RhSbO4 in Cmmm by r2SCAN meta-GGA -> distance between the nearest antimony and oxygen atoms 1.96 Å, distance between the nearest rhodium and oxygen atoms 2.02 Å
LiPuO2(PO4) in P-1 by r²SCAN+U -> distance between the nearest phosphorus and oxygen atoms 1.52 Å, distance between the nearest plutonium and oxygen atoms 1.74 Å, distance between the nearest lithium and oxygen atoms 1.99 Å
HfPtZn2 in Cmcm by r2SCAN meta-GGA -> nearest-neighbour spacing d(Zn–Zn) 2.52 Å, distance between the nearest platinum and zinc atoms 2.68 Å, distance between the nearest hafnium and platinum atoms 2.69 Å
ZnNb6Te8 in P-3 by r2SCAN meta-GGA -> distance between the nearest niobium and tellurium atoms 2.79 Å, distance between the nearest zinc and tellurium atoms 3.45 Å
Li3Mg2NpO6 in C2/m by r2SCAN meta-GGA -> distance between the nearest lithium and oxygen atoms 2.05 Å, distance between the nearest neptunium and oxygen atoms 2.06 Å, distance between the nearest magnesium and oxygen atoms 2.08 Å
NiBi2 in C2/m by r2SCAN meta-GGA -> nearest-neighbour spacing d(Ni–Ni) 2.61 Å, distance between the nearest nickel and bismuth atoms 2.72 Å
SrCaNi2As2 in P-3m1 by r2SCAN meta-GGA -> distance between the nearest nickel and arsenic atoms 2.32 Å, distance between the nearest calcium and arsenic atoms 3.12 Å, distance between the nearest strontium and nickel atoms 3.25 Å
La4RuSn2 in C2/m by r2SCAN meta-GGA -> distance between the nearest lanthanum and ruthenium atoms 2.72 Å, nearest-neighbour spacing d(Sn–Sn) 3.09 Å